r2SCAN meta-GGA run on tetragonal Ir2TiY (P4/mmm) finished: E_form = -0.90 eV per atom
r2SCAN meta-GGA run on orthorhombic Pd4Si (Cmmm) finished: mean atomic volume = 15.2 A^3/atom
r2SCAN+D3(BJ) run on monoclinic BiGaO6Sr2 (C2/m) (remark: doubtful) finished: harmonic average of the effective mass of holes over crystal directions = 1.707 mₑ
r2SCAN meta-GGA run on orthorhombic CdSe2Te6Zn7 (Pmm2), +0.8% (010) biaxial strain finished: elastic strain energy = 1.072 meV per atom, avg. in-plane stress (+ = tension) = 0.768 GPa
DFT (PBEsol) run on tetragonal InLa2OSc (P4/mmm) finished: bulk modulus K = 78 GPa
MACE-MPA-0 (machine-learned potential) run on rhombohedral CuInOS (R-3m) (remark: without LO-TO splitting) finished: highest optical phonon frequency at Γ = 424 cm⁻¹
DFT (PBEsol) run on monoclinic LaO2 (C2/m) finished: computed minimum direct energy gap = 3.587 eV
DFT-LDA run on hexagonal Ag2BaGa3 (P6/mmm) finished: mean atomic volume = 20.2 A^3/atom
r2SCAN meta-GGA run on stannite Cu2MnSnS4 (I-42m), +1.5% biaxial strain in the (110) plane, other dimensions held finished: lowest q = 0 optical phonon frequency ν_opt (minus sign if imaginary) = 73.33 cm⁻¹
HSE06 hybrid DFT run on orthorhombic CuPb2S3 (Immm) finished: E_form = -0.35 eV per atom
TASK run on cubic Li9NSe3 (Pm-3m), constrained to the Li9NS3 lattice finished: computed minimum direct energy gap = 3.430 eV
DFT (PBEsol) run on ε-tetramanganese nitride finished: lowest q = 0 optical phonon frequency ν_opt (minus sign if imaginary) = 130.7 cm⁻¹
HLE17 run on rhombohedral MgN2Zr (R-3m), +1% (0001) biaxial strain finished: computed minimum direct energy gap = 2.433 eV
GFN1-xTB (tight binding) run on tetragonal Ge6PbSi (I-4), +3% (001) biaxial strain finished: electronic DOS in a window of about ±0.2 eV centered on the Fermi energy = 0.045 states/eV per atom, elastic strain energy = 12.51 meV per atom, avg. in-plane stress (+ = tension) = 2.490 GPa
HSE06 hybrid DFT run on hexagonal As2TiZr (P-6m2) finished: E_form = -1.19 eV per atom
r2SCAN+D3(BJ) run on monoclinic N2OS3 (Cc) finished: lowest q = 0 optical phonon frequency ν_opt (minus sign if imaginary) = 58.55 cm⁻¹